DFT results

## ThSi (thorium monosilicide) (Cmcm), (010) slab
r2SCAN meta-GGA results
remark: on (010), next to Th, at a higher saddle than the lowest, with the bond at 1.33 Å
transition-state energy for splitting N2 in r2SCAN: -0.92 eV

## CrB-type yttrium monosilicide(010) surface
r2SCAN meta-GGA results
remark: on (010), next to Si and Y, at a higher saddle than the lowest, with the bond at 1.41 Å
transition-state energy for splitting N2 in r2SCAN: -0.03 eV